Simulation summary

Calculations on interstitial O in monoclinic ZrO2 (P21/c) (net spin 1 μB at charge +1 and 0 μB at charge 0) with DD-r2SCAN (remark: one charge is never the lowest (negative U); one vibration describes it poorly; such values missed their lab check) yield an energy of the effective phonon mode at charge +1, 1D configuration coordinate for the +1/0 transition of 26 meV, a S (q = 0, from the q = +1 geometry) of 51, an energy of the effective phonon mode at charge 0, 1D configuration coordinate for the +1/0 transition of 33 meV and an emission bandwidth at 0 K for electron capture by a center of charge +1 of 0.43 eV.